Simulation summary

P substituting for C (site 1 of 3) in Zr8C5N3 (R-3m) (10% P) was studied in rMS-RPBEl, where its N(E) within ~0.4 eV of E<sub>F</sub> equals 0.244 states/eV per atom.